Relaxed structures from a DFT study of these cases:
- iodoethane adsorbed on bare TiN(100)
- the reaction EtI → I* + C2H5* (EtI = iodoethane) on bare TiN(100)
- the reaction EtI → C2H4I* + H* (by C-H scission, with the H going to the surface's N; EtI = iodoethane) on bare TiN(100)

They can include metastable forms and reference structures, such as a clean host or a free molecule. Learned potentials proposed many of the starting structures, and made any amorphous part.

A slab (C2H5IN52Ti52), relaxed in r2SCAN+rVV10 with the first 52 atoms held:
112
Lattice="10.77 0 0 0 10.77 0 0 0 25" pbc="T T F"
N 0 0 6
Ti 2.071 0.414 6
N 4.142 0.828 6
Ti 6.214 1.243 6
N 8.285 1.657 6
Ti 10.356 2.071 6
N 1.657 2.485 6
Ti 3.728 2.9 6
N 5.799 3.314 6
Ti 7.87 3.728 6
N 9.942 4.142 6
Ti 1.243 4.557 6
N 3.314 4.971 6
Ti 5.385 5.385 6
N 7.456 5.799 6
Ti 9.527 6.214 6
N 0.828 6.628 6
Ti 2.9 7.042 6
N 4.971 7.456 6
Ti 7.042 7.87 6
N 9.113 8.285 6
Ti 0.414 8.699 6
N 2.485 9.113 6
Ti 4.557 9.527 6
N 6.628 9.942 6
Ti 8.699 10.356 6
Ti 0 0 8.112
N 2.071 0.414 8.112
Ti 4.142 0.828 8.112
N 6.214 1.243 8.112
Ti 8.285 1.657 8.112
N 10.356 2.071 8.112
Ti 1.657 2.485 8.112
N 3.728 2.9 8.112
Ti 5.799 3.314 8.112
N 7.87 3.728 8.112
Ti 9.942 4.142 8.112
N 1.243 4.557 8.112
Ti 3.314 4.971 8.112
N 5.385 5.385 8.112
Ti 7.456 5.799 8.112
N 9.527 6.214 8.112
Ti 0.828 6.628 8.112
N 2.9 7.042 8.112
Ti 4.971 7.456 8.112
N 7.042 7.87 8.112
Ti 9.113 8.285 8.112
N 0.414 8.699 8.112
Ti 2.485 9.113 8.112
N 4.557 9.527 8.112
Ti 6.628 9.942 8.112
N 8.699 10.356 8.112
Ti 2.071 0.413 10.228
N 4.143 0.828 10.241
Ti 6.215 1.242 10.228
N 8.285 1.655 10.241
Ti 10.355 2.066 10.227
N 1.656 2.485 10.24
Ti 3.728 2.9 10.227
N 5.799 3.314 10.241
Ti 7.87 3.731 10.223
N 9.941 4.144 10.242
Ti 1.242 4.555 10.226
N 3.313 4.971 10.24
Ti 5.383 5.386 10.225
N 7.456 5.801 10.243
Ti 9.525 6.226 10.232
N 0.828 6.628 10.242
Ti 2.898 7.042 10.224
N 4.973 7.457 10.242
Ti 7.054 7.874 10.238
N 9.114 8.285 10.243
Ti 0.402 8.698 10.24
N 2.484 9.112 10.242
Ti 4.56 9.526 10.224
N 6.629 9.941 10.243
Ti 8.702 10.343 10.236
N 0 10.769 10.237
Ti 0.003 0.005 12.234
Ti 4.143 0.829 12.236
Ti 8.282 1.66 12.233
Ti 1.657 2.488 12.235
Ti 5.798 3.314 12.236
Ti 9.941 4.142 12.235
Ti 3.314 4.973 12.236
Ti 7.453 5.795 12.237
Ti 0.829 6.623 12.237
Ti 4.971 7.456 12.237
Ti 2.49 9.112 12.233
Ti 6.627 9.943 12.24
Ti 9.111 8.282 12.295
N 2.073 0.415 12.397
N 6.212 1.245 12.392
N 10.356 2.073 12.393
N 3.728 2.9 12.393
N 7.869 3.728 12.391
N 1.243 4.556 12.392
N 5.384 5.384 12.392
N 9.53 6.201 12.37
N 2.9 7.041 12.395
N 7.03 7.868 12.39
N 0.425 8.701 12.391
N 4.556 9.528 12.392
N 8.695 10.367 12.378
H 10.25 0.329 14.713
H 0.812 8.922 14.955
I 9.071 8.219 15.357
C 10.723 0.027 15.654
H 0.921 0.532 15.718
C 0.158 9.307 15.735
H 10.084 0.393 16.459
H 0.48 8.965 16.714

A slab (C2H5IN52Ti52), relaxed in r2SCAN+rVV10 with the first 52 atoms held:
112
Lattice="10.77 0 0 0 10.77 0 0 0 25" pbc="T T F"
N 0 0 6
Ti 2.071 0.414 6
N 4.142 0.828 6
Ti 6.214 1.243 6
N 8.285 1.657 6
Ti 10.356 2.071 6
N 1.657 2.485 6
Ti 3.728 2.9 6
N 5.799 3.314 6
Ti 7.87 3.728 6
N 9.942 4.142 6
Ti 1.243 4.557 6
N 3.314 4.971 6
Ti 5.385 5.385 6
N 7.456 5.799 6
Ti 9.527 6.214 6
N 0.828 6.628 6
Ti 2.9 7.042 6
N 4.971 7.456 6
Ti 7.042 7.87 6
N 9.113 8.285 6
Ti 0.414 8.699 6
N 2.485 9.113 6
Ti 4.557 9.527 6
N 6.628 9.942 6
Ti 8.699 10.356 6
Ti 0 0 8.112
N 2.071 0.414 8.112
Ti 4.142 0.828 8.112
N 6.214 1.243 8.112
Ti 8.285 1.657 8.112
N 10.356 2.071 8.112
Ti 1.657 2.485 8.112
N 3.728 2.9 8.112
Ti 5.799 3.314 8.112
N 7.87 3.728 8.112
Ti 9.942 4.142 8.112
N 1.243 4.557 8.112
Ti 3.314 4.971 8.112
N 5.385 5.385 8.112
Ti 7.456 5.799 8.112
N 9.527 6.214 8.112
Ti 0.828 6.628 8.112
N 2.9 7.042 8.112
Ti 4.971 7.456 8.112
N 7.042 7.87 8.112
Ti 9.113 8.285 8.112
N 0.414 8.699 8.112
Ti 2.485 9.113 8.112
N 4.557 9.527 8.112
Ti 6.628 9.942 8.112
N 8.699 10.356 8.112
Ti 2.071 0.412 10.223
N 4.141 0.828 10.241
Ti 6.213 1.242 10.227
N 8.285 1.658 10.24
Ti 10.356 2.075 10.228
N 1.656 2.488 10.241
Ti 3.726 2.9 10.227
N 5.799 3.314 10.241
Ti 7.87 3.73 10.228
N 9.941 4.143 10.238
Ti 1.241 4.57 10.238
N 3.313 4.971 10.242
Ti 5.381 5.385 10.224
N 7.459 5.8 10.242
Ti 9.541 6.215 10.237
N 0.828 6.628 10.241
Ti 2.887 7.039 10.236
N 4.969 7.455 10.242
Ti 7.046 7.87 10.224
N 9.114 8.284 10.243
Ti 0.416 8.687 10.234
N 2.486 9.112 10.244
Ti 4.558 9.526 10.225
N 6.629 9.941 10.24
Ti 8.7 10.357 10.226
N 0.001 10.768 10.243
Ti 4.144 0.828 12.236
Ti 8.285 1.656 12.235
Ti 1.66 2.48 12.234
Ti 5.799 3.314 12.237
Ti 9.938 4.14 12.234
Ti 3.315 4.971 12.239
Ti 7.452 5.801 12.233
Ti 4.971 7.456 12.236
Ti 9.112 8.285 12.24
Ti 2.489 9.118 12.237
Ti 6.628 9.941 12.236
Ti -0.001 10.769 12.237
Ti 0.831 6.635 12.294
N 2.072 0.415 12.392
N 6.214 1.242 12.393
N 10.356 2.07 12.397
N 3.729 2.898 12.393
N 7.868 3.728 12.396
N 1.245 4.545 12.383
N 5.385 5.385 12.392
N 9.515 6.21 12.383
N 2.912 7.044 12.379
N 7.041 7.871 12.392
N 0.411 8.711 12.379
N 4.558 9.528 12.392
N 8.698 10.357 12.392
H 0.161 4.077 14.854
H 9.434 5.045 15.041
I 0.797 6.601 15.335
C 10.384 4.768 15.497
H 9.661 3.378 16.941
C 10.259 4.294 16.921
H 0.463 4.068 17.354
H 9.764 5.033 17.55

A slab (C2H5IN52Ti52), relaxed in r2SCAN+rVV10 with the first 52 atoms held:
112
Lattice="10.77 0 0 0 10.77 0 0 0 25" pbc="T T F"
N 0 0 6
Ti 2.071 0.414 6
N 4.142 0.828 6
Ti 6.214 1.243 6
N 8.285 1.657 6
Ti 10.356 2.071 6
N 1.657 2.485 6
Ti 3.728 2.9 6
N 5.799 3.314 6
Ti 7.87 3.728 6
N 9.942 4.142 6
Ti 1.243 4.557 6
N 3.314 4.971 6
Ti 5.385 5.385 6
N 7.456 5.799 6
Ti 9.527 6.214 6
N 0.828 6.628 6
Ti 2.9 7.042 6
N 4.971 7.456 6
Ti 7.042 7.87 6
N 9.113 8.285 6
Ti 0.414 8.699 6
N 2.485 9.113 6
Ti 4.557 9.527 6
N 6.628 9.942 6
Ti 8.699 10.356 6
Ti 0 0 8.112
N 2.071 0.414 8.112
Ti 4.142 0.828 8.112
N 6.214 1.243 8.112
Ti 8.285 1.657 8.112
N 10.356 2.071 8.112
Ti 1.657 2.485 8.112
N 3.728 2.9 8.112
Ti 5.799 3.314 8.112
N 7.87 3.728 8.112
Ti 9.942 4.142 8.112
N 1.243 4.557 8.112
Ti 3.314 4.971 8.112
N 5.385 5.385 8.112
Ti 7.456 5.799 8.112
N 9.527 6.214 8.112
Ti 0.828 6.628 8.112
N 2.9 7.042 8.112
Ti 4.971 7.456 8.112
N 7.042 7.87 8.112
Ti 9.113 8.285 8.112
N 0.414 8.699 8.112
Ti 2.485 9.113 8.112
N 4.557 9.527 8.112
Ti 6.628 9.942 8.112
N 8.699 10.356 8.112
N 0 0 10.242
Ti 2.07 0.413 10.229
N 4.142 0.828 10.242
Ti 6.213 1.242 10.227
N 8.284 1.657 10.241
Ti 10.356 2.069 10.229
N 1.657 2.485 10.242
Ti 3.728 2.899 10.227
N 5.799 3.314 10.241
Ti 7.87 3.73 10.227
N 9.942 4.142 10.242
Ti 1.244 4.557 10.228
N 3.314 4.97 10.241
Ti 5.385 5.385 10.227
N 7.457 5.799 10.242
Ti 9.527 6.215 10.229
N 0.828 6.627 10.242
Ti 2.897 7.042 10.229
N 4.971 7.456 10.242
Ti 7.044 7.871 10.228
N 9.113 8.285 10.242
Ti 0.414 8.698 10.225
N 2.486 9.113 10.242
Ti 4.556 9.527 10.228
N 6.628 9.941 10.241
Ti 8.701 10.355 10.229
Ti -0.001 0.008 12.242
Ti 4.142 0.829 12.238
Ti 8.284 1.657 12.237
Ti 1.657 2.486 12.238
Ti 5.799 3.314 12.237
Ti 9.941 4.141 12.237
Ti 3.315 4.971 12.238
Ti 7.457 5.798 12.238
Ti 0.829 6.619 12.241
Ti 4.973 7.456 12.238
Ti 9.105 8.283 12.243
Ti 2.494 9.114 12.241
Ti 6.626 9.942 12.237
N 2.072 0.415 12.388
N 6.214 1.243 12.393
N 10.355 2.072 12.394
N 3.729 2.9 12.393
N 7.87 3.728 12.392
N 1.244 4.555 12.393
N 5.385 5.384 12.393
N 9.527 6.212 12.389
N 2.901 7.041 12.39
N 7.04 7.87 12.394
N 0.415 8.698 12.361
N 4.558 9.528 12.393
N 8.698 10.357 12.385
I 0.341 8.728 15.316
C 0.271 8.803 17.503
H 9.88 10.621 17.645
H 0.856 0.107 17.682
H 10.234 8.126 17.775
H 1.221 8.381 17.821
C 0.055 10.211 18.003
H 0.031 10.214 19.097

A slab (C2H5IN52Ti52), relaxed in r2SCAN+rVV10 with the first 52 atoms held:
112
Lattice="10.77 0 0 0 10.77 0 0 0 25" pbc="T T F"
N 0 0 6
Ti 2.071 0.414 6
N 4.142 0.828 6
Ti 6.214 1.243 6
N 8.285 1.657 6
Ti 10.356 2.071 6
N 1.657 2.485 6
Ti 3.728 2.9 6
N 5.799 3.314 6
Ti 7.87 3.728 6
N 9.942 4.142 6
Ti 1.243 4.557 6
N 3.314 4.971 6
Ti 5.385 5.385 6
N 7.456 5.799 6
Ti 9.527 6.214 6
N 0.828 6.628 6
Ti 2.9 7.042 6
N 4.971 7.456 6
Ti 7.042 7.87 6
N 9.113 8.285 6
Ti 0.414 8.699 6
N 2.485 9.113 6
Ti 4.557 9.527 6
N 6.628 9.942 6
Ti 8.699 10.356 6
Ti 0 0 8.112
N 2.071 0.414 8.112
Ti 4.142 0.828 8.112
N 6.214 1.243 8.112
Ti 8.285 1.657 8.112
N 10.356 2.071 8.112
Ti 1.657 2.485 8.112
N 3.728 2.9 8.112
Ti 5.799 3.314 8.112
N 7.87 3.728 8.112
Ti 9.942 4.142 8.112
N 1.243 4.557 8.112
Ti 3.314 4.971 8.112
N 5.385 5.385 8.112
Ti 7.456 5.799 8.112
N 9.527 6.214 8.112
Ti 0.828 6.628 8.112
N 2.9 7.042 8.112
Ti 4.971 7.456 8.112
N 7.042 7.87 8.112
Ti 9.113 8.285 8.112
N 0.414 8.699 8.112
Ti 2.485 9.113 8.112
N 4.557 9.527 8.112
Ti 6.628 9.942 8.112
N 8.699 10.356 8.112
N 0 -0.001 10.241
Ti 2.071 0.415 10.226
N 4.142 0.829 10.241
Ti 6.213 1.245 10.224
N 8.284 1.659 10.242
Ti 10.355 2.071 10.228
N 1.656 2.486 10.241
Ti 3.726 2.9 10.226
N 5.799 3.315 10.244
Ti 7.868 3.741 10.235
N 9.941 4.142 10.242
Ti 1.24 4.557 10.225
N 3.316 4.971 10.242
Ti 5.398 5.387 10.237
N 7.457 5.799 10.242
Ti 9.515 6.21 10.236
N 0.826 6.627 10.242
Ti 2.903 7.041 10.225
N 4.972 7.456 10.242
Ti 7.044 7.857 10.236
N 9.113 8.284 10.237
Ti 0.416 8.697 10.227
N 2.487 9.113 10.241
Ti 4.558 9.527 10.227
N 6.629 9.939 10.239
Ti 8.699 10.354 10.224
Ti 0.001 0.001 12.237
Ti 4.142 0.827 12.237
Ti 8.285 1.657 12.236
Ti 1.658 2.485 12.236
Ti 5.795 3.309 12.238
Ti 9.942 4.142 12.24
Ti 3.314 4.971 12.237
Ti 0.832 6.626 12.234
Ti 4.969 7.457 12.238
Ti 9.116 8.289 12.228
Ti 2.485 9.113 12.237
Ti 6.627 9.945 12.232
Ti 7.453 5.795 12.295
N 2.071 0.415 12.392
N 6.213 1.241 12.393
N 10.356 2.07 12.393
N 3.727 2.898 12.392
N 7.873 3.715 12.379
N 1.243 4.556 12.392
N 5.373 5.383 12.381
N 9.538 6.218 12.384
N 2.899 7.042 12.392
N 7.041 7.881 12.383
N 0.416 8.7 12.396
N 4.556 9.528 12.394
N 8.699 10.356 12.394
H 9.29 7.604 14.86
H 7.073 8.859 14.953
I 7.491 5.724 15.344
C 8.611 7.563 15.714
C 7.699 8.755 15.84
H 8.304 9.662 15.938
H 9.184 7.355 16.615
H 7.053 8.673 16.714

A slab (C2H5IN52Ti52), relaxed in r2SCAN+rVV10 with the first 52 atoms held:
112
Lattice="10.77 0 0 0 10.77 0 0 0 25" pbc="T T F"
N 0 0 6
Ti 2.071 0.414 6
N 4.142 0.828 6
Ti 6.214 1.243 6
N 8.285 1.657 6
Ti 10.356 2.071 6
N 1.657 2.485 6
Ti 3.728 2.9 6
N 5.799 3.314 6
Ti 7.87 3.728 6
N 9.942 4.142 6
Ti 1.243 4.557 6
N 3.314 4.971 6
Ti 5.385 5.385 6
N 7.456 5.799 6
Ti 9.527 6.214 6
N 0.828 6.628 6
Ti 2.9 7.042 6
N 4.971 7.456 6
Ti 7.042 7.87 6
N 9.113 8.285 6
Ti 0.414 8.699 6
N 2.485 9.113 6
Ti 4.557 9.527 6
N 6.628 9.942 6
Ti 8.699 10.356 6
Ti 0 0 8.112
N 2.071 0.414 8.112
Ti 4.142 0.828 8.112
N 6.214 1.243 8.112
Ti 8.285 1.657 8.112
N 10.356 2.071 8.112
Ti 1.657 2.485 8.112
N 3.728 2.9 8.112
Ti 5.799 3.314 8.112
N 7.87 3.728 8.112
Ti 9.942 4.142 8.112
N 1.243 4.557 8.112
Ti 3.314 4.971 8.112
N 5.385 5.385 8.112
Ti 7.456 5.799 8.112
N 9.527 6.214 8.112
Ti 0.828 6.628 8.112
N 2.9 7.042 8.112
Ti 4.971 7.456 8.112
N 7.042 7.87 8.112
Ti 9.113 8.285 8.112
N 0.414 8.699 8.112
Ti 2.485 9.113 8.112
N 4.557 9.527 8.112
Ti 6.628 9.942 8.112
N 8.699 10.356 8.112
Ti 2.072 0.413 10.226
N 4.144 0.828 10.24
Ti 6.215 1.243 10.226
N 8.285 1.656 10.243
Ti 10.355 2.068 10.223
N 1.656 2.485 10.241
Ti 3.728 2.9 10.226
N 5.8 3.315 10.241
Ti 7.87 3.734 10.228
N 9.941 4.144 10.24
Ti 1.241 4.556 10.225
N 3.314 4.972 10.242
Ti 5.389 5.387 10.231
N 7.456 5.801 10.238
Ti 9.522 6.225 10.24
N 0.827 6.628 10.243
Ti 2.897 7.042 10.223
N 4.973 7.457 10.241
Ti 7.055 7.87 10.237
N 9.113 8.284 10.243
Ti 0.402 8.696 10.234
N 2.484 9.112 10.242
Ti 4.561 9.528 10.225
N 6.629 9.941 10.242
Ti 8.7 10.342 10.237
N -0.001 10.768 10.246
Ti 0.004 0.004 12.239
Ti 4.141 0.827 12.235
Ti 8.284 1.657 12.237
Ti 1.659 2.485 12.236
Ti 5.798 3.312 12.236
Ti 9.946 4.139 12.232
Ti 3.314 4.971 12.236
Ti 7.453 5.798 12.242
Ti 0.831 6.628 12.239
Ti 4.966 7.46 12.232
Ti 2.485 9.112 12.236
Ti 6.628 9.943 12.239
Ti 9.113 8.281 12.296
N 2.072 0.415 12.393
N 6.213 1.244 12.392
N 10.357 2.072 12.391
N 3.728 2.899 12.392
N 7.871 3.726 12.393
N 1.245 4.554 12.392
N 5.382 5.385 12.396
N 9.533 6.202 12.384
N 2.9 7.042 12.392
N 7.029 7.87 12.377
N 0.427 8.699 12.374
N 4.555 9.528 12.392
N 8.693 10.372 12.381
H 8.288 5.498 14.675
H 6.78 6.423 14.914
I 9.151 8.6 15.309
C 7.604 5.916 15.421
H 7.185 5.075 15.983
C 8.338 6.838 16.357
H 9.212 6.381 16.812
H 7.701 7.274 17.121

A slab (C2H5IN52Ti52), relaxed in r2SCAN+rVV10 with the first 52 atoms held:
112
Lattice="10.77 0 0 0 10.77 0 0 0 25" pbc="T T F"
N 0 0 6
Ti 2.071 0.414 6
N 4.142 0.828 6
Ti 6.214 1.243 6
N 8.285 1.657 6
Ti 10.356 2.071 6
N 1.657 2.485 6
Ti 3.728 2.9 6
N 5.799 3.314 6
Ti 7.87 3.728 6
N 9.942 4.142 6
Ti 1.243 4.557 6
N 3.314 4.971 6
Ti 5.385 5.385 6
N 7.456 5.799 6
Ti 9.527 6.214 6
N 0.828 6.628 6
Ti 2.9 7.042 6
N 4.971 7.456 6
Ti 7.042 7.87 6
N 9.113 8.285 6
Ti 0.414 8.699 6
N 2.485 9.113 6
Ti 4.557 9.527 6
N 6.628 9.942 6
Ti 8.699 10.356 6
Ti 0 0 8.112
N 2.071 0.414 8.112
Ti 4.142 0.828 8.112
N 6.214 1.243 8.112
Ti 8.285 1.657 8.112
N 10.356 2.071 8.112
Ti 1.657 2.485 8.112
N 3.728 2.9 8.112
Ti 5.799 3.314 8.112
N 7.87 3.728 8.112
Ti 9.942 4.142 8.112
N 1.243 4.557 8.112
Ti 3.314 4.971 8.112
N 5.385 5.385 8.112
Ti 7.456 5.799 8.112
N 9.527 6.214 8.112
Ti 0.828 6.628 8.112
N 2.9 7.042 8.112
Ti 4.971 7.456 8.112
N 7.042 7.87 8.112
Ti 9.113 8.285 8.112
N 0.414 8.699 8.112
Ti 2.485 9.113 8.112
N 4.557 9.527 8.112
Ti 6.628 9.942 8.112
N 8.699 10.356 8.112
N 0 0 10.242
Ti 2.059 0.412 10.235
N 4.141 0.828 10.242
Ti 6.217 1.243 10.225
N 8.286 1.657 10.243
Ti 10.357 2.059 10.235
N 1.657 2.484 10.244
Ti 3.729 2.899 10.226
N 5.8 3.314 10.24
Ti 7.871 3.729 10.226
N 9.942 4.141 10.243
Ti 1.243 4.554 10.223
N 3.314 4.97 10.241
Ti 5.385 5.385 10.227
N 7.457 5.8 10.242
Ti 9.527 6.218 10.228
N 0.828 6.63 10.241
Ti 2.899 7.042 10.227
N 4.971 7.457 10.241
Ti 7.043 7.872 10.23
N 9.113 8.286 10.237
Ti 0.411 8.711 10.238
N 2.484 9.113 10.243
Ti 4.553 9.528 10.223
N 6.629 9.942 10.241
Ti 8.712 10.357 10.237
Ti 4.142 0.828 12.236
Ti 8.284 1.659 12.24
Ti 1.66 2.49 12.238
Ti 5.798 3.313 12.236
Ti 9.941 4.143 12.237
Ti 3.316 4.971 12.236
Ti 7.455 5.797 12.237
Ti 0.833 6.623 12.233
Ti 4.971 7.457 12.237
Ti 9.111 8.281 12.234
Ti 2.487 9.112 12.24
Ti 6.622 9.945 12.233
Ti 0.004 0.006 12.292
N 2.082 0.417 12.381
N 6.212 1.243 12.392
N 10.353 2.083 12.381
N 3.73 2.901 12.392
N 7.87 3.729 12.392
N 1.244 4.557 12.392
N 5.385 5.385 12.393
N 9.528 6.212 12.397
N 2.901 7.041 12.393
N 7.039 7.871 12.397
N 0.417 8.688 12.381
N 4.557 9.527 12.392
N 8.688 10.354 12.38
H 10.099 8.144 14.824
H 8.608 9.144 14.811
C 9.486 8.85 15.387
I 10.703 10.666 15.358
H 8.55 7.474 16.71
C 9.159 8.381 16.78
H 10.059 8.141 17.346
H 8.589 9.128 17.332

A slab (C2H5IN52Ti52), relaxed in r2SCAN+rVV10 with the first 52 atoms held:
112
Lattice="10.77 0 0 0 10.77 0 0 0 25" pbc="T T F"
N 0 0 6
Ti 2.071 0.414 6
N 4.142 0.828 6
Ti 6.214 1.243 6
N 8.285 1.657 6
Ti 10.356 2.071 6
N 1.657 2.485 6
Ti 3.728 2.9 6
N 5.799 3.314 6
Ti 7.87 3.728 6
N 9.942 4.142 6
Ti 1.243 4.557 6
N 3.314 4.971 6
Ti 5.385 5.385 6
N 7.456 5.799 6
Ti 9.527 6.214 6
N 0.828 6.628 6
Ti 2.9 7.042 6
N 4.971 7.456 6
Ti 7.042 7.87 6
N 9.113 8.285 6
Ti 0.414 8.699 6
N 2.485 9.113 6
Ti 4.557 9.527 6
N 6.628 9.942 6
Ti 8.699 10.356 6
Ti 0 0 8.112
N 2.071 0.414 8.112
Ti 4.142 0.828 8.112
N 6.214 1.243 8.112
Ti 8.285 1.657 8.112
N 10.356 2.071 8.112
Ti 1.657 2.485 8.112
N 3.728 2.9 8.112
Ti 5.799 3.314 8.112
N 7.87 3.728 8.112
Ti 9.942 4.142 8.112
N 1.243 4.557 8.112
Ti 3.314 4.971 8.112
N 5.385 5.385 8.112
Ti 7.456 5.799 8.112
N 9.527 6.214 8.112
Ti 0.828 6.628 8.112
N 2.9 7.042 8.112
Ti 4.971 7.456 8.112
N 7.042 7.87 8.112
Ti 9.113 8.285 8.112
N 0.414 8.699 8.112
Ti 2.485 9.113 8.112
N 4.557 9.527 8.112
Ti 6.628 9.942 8.112
N 8.699 10.356 8.112
Ti 5.382 5.381 10.147
N 0.003 0 10.238
Ti 2.09 0.419 10.218
Ti 6.191 1.253 10.231
N 8.28 1.659 10.24
Ti 10.359 2.069 10.218
N 1.66 2.485 10.243
Ti 3.736 2.895 10.235
N 5.796 3.321 10.246
Ti 7.857 3.731 10.236
N 9.946 4.141 10.241
Ti 1.262 4.558 10.237
N 3.324 4.97 10.239
N 7.447 5.796 10.239
Ti 9.515 6.209 10.234
N 0.828 6.628 10.242
Ti 2.917 7.041 10.238
N 4.973 7.451 10.237
Ti 7.03 7.861 10.238
N 9.109 8.285 10.24
Ti 0.417 8.701 10.219
N 2.487 9.113 10.245
Ti 4.556 9.531 10.231
N 6.625 9.945 10.247
Ti 8.694 10.357 10.218
N 4.143 0.827 10.257
Ti 8.301 1.66 12.233
Ti 1.663 2.464 12.243
Ti 9.962 4.133 12.238
Ti 3.234 4.953 12.247
Ti 7.537 5.801 12.238
Ti 0.812 6.642 12.237
Ti 4.963 7.523 12.242
Ti 9.109 8.299 12.235
Ti 2.479 9.12 12.246
Ti 6.629 9.964 12.249
Ti 10.768 10.767 12.23
N 2.053 0.408 12.338
N 6.23 1.249 12.349
N 3.726 2.913 12.344
Ti 5.8 3.239 12.254
Ti 4.133 0.804 12.386
N 10.358 2.066 12.381
N 7.871 3.729 12.399
N 1.241 4.553 12.401
N 9.531 6.217 12.402
N 2.897 7.039 12.388
N 7.046 7.867 12.382
N 0.411 8.704 12.384
N 4.557 9.516 12.36
N 8.701 10.359 12.383
N 5.385 5.402 12.729
C 5.389 5.779 14.16
H 5.198 6.876 14.317
H 6.39 5.643 14.615
H 3.335 5.254 14.66
H 4.51 3.953 14.976
C 4.359 5.036 15.002
I 4.15 0.807 15.216
H 4.396 5.363 16.042

A slab (C2H5IN52Ti52), relaxed in r2SCAN+rVV10 with the first 52 atoms held:
112
Lattice="10.77 0 0 0 10.77 0 0 0 25" pbc="T T F"
N 0 0 6
Ti 2.071 0.414 6
N 4.142 0.828 6
Ti 6.214 1.243 6
N 8.285 1.657 6
Ti 10.356 2.071 6
N 1.657 2.485 6
Ti 3.728 2.9 6
N 5.799 3.314 6
Ti 7.87 3.728 6
N 9.942 4.142 6
Ti 1.243 4.557 6
N 3.314 4.971 6
Ti 5.385 5.385 6
N 7.456 5.799 6
Ti 9.527 6.214 6
N 0.828 6.628 6
Ti 2.9 7.042 6
N 4.971 7.456 6
Ti 7.042 7.87 6
N 9.113 8.285 6
Ti 0.414 8.699 6
N 2.485 9.113 6
Ti 4.557 9.527 6
N 6.628 9.942 6
Ti 8.699 10.356 6
Ti 0 0 8.112
N 2.071 0.414 8.112
Ti 4.142 0.828 8.112
N 6.214 1.243 8.112
Ti 8.285 1.657 8.112
N 10.356 2.071 8.112
Ti 1.657 2.485 8.112
N 3.728 2.9 8.112
Ti 5.799 3.314 8.112
N 7.87 3.728 8.112
Ti 9.942 4.142 8.112
N 1.243 4.557 8.112
Ti 3.314 4.971 8.112
N 5.385 5.385 8.112
Ti 7.456 5.799 8.112
N 9.527 6.214 8.112
Ti 0.828 6.628 8.112
N 2.9 7.042 8.112
Ti 4.971 7.456 8.112
N 7.042 7.87 8.112
Ti 9.113 8.285 8.112
N 0.414 8.699 8.112
Ti 2.485 9.113 8.112
N 4.557 9.527 8.112
Ti 6.628 9.942 8.112
N 8.699 10.356 8.112
Ti 2.065 0.406 10.231
N 4.143 0.827 10.244
Ti 6.232 1.245 10.228
Ti 10.338 2.074 10.226
N 1.653 2.489 10.246
Ti 3.73 2.896 10.228
N 5.799 3.314 10.246
Ti 7.873 3.711 10.228
N 9.942 4.142 10.249
Ti 1.238 4.585 10.231
N 3.313 4.97 10.243
Ti 5.382 5.386 10.231
N 7.463 5.797 10.245
Ti 9.556 6.212 10.227
N 0.828 6.627 10.247
Ti 2.868 7.039 10.23
N 4.966 7.456 10.244
Ti 7.047 7.874 10.223
N 9.114 8.287 10.244
Ti 0.421 8.667 10.229
N 2.483 9.112 10.246
Ti 4.552 9.526 10.236
N 6.628 9.941 10.245
Ti 8.698 10.377 10.227
N 0 10.765 10.247
N 8.285 1.659 10.261
Ti 10.759 0.012 12.244
Ti 4.137 0.826 12.239
Ti 1.661 2.475 12.235
Ti 5.805 3.309 12.249
Ti 3.316 4.968 12.24
Ti 7.447 5.8 12.233
Ti 4.982 7.46 12.235
Ti 9.111 8.28 12.236
Ti 6.632 9.948 12.248
N 6.198 1.239 12.339
N 10.37 2.075 12.339
N 7.866 3.743 12.341
Ti 9.939 4.137 12.253
N 2.913 7.038 12.34
N 0.403 8.705 12.34
Ti 2.48 9.113 12.261
N 8.702 10.34 12.337
N 2.067 0.414 12.389
Ti 8.287 1.658 12.404
N 3.727 2.897 12.385
N 1.245 4.55 12.373
N 5.385 5.386 12.388
N 9.522 6.212 12.375
N 7.043 7.87 12.384
N 4.557 9.526 12.388
Ti 0.825 6.629 12.52
H 2.591 8.386 14.641
C 1.031 6.848 14.658
H 1.653 6.005 14.988
H 0.956 9.004 14.973
H 0.046 6.695 15.117
C 1.631 8.161 15.145
I 8.295 1.638 15.19
H 1.876 8.165 16.213
